First-principles data

Na$_5$Li$_3$O$_4$ (No. 215)
functional: LDA (VWN)
remark: doubtful: it includes the strain energy of another functional's geometry
E$_{mix}$ (ref. Li$_2$O and Na$_2$O, both Fm$\bar{3}$m): 118.4 meV/atom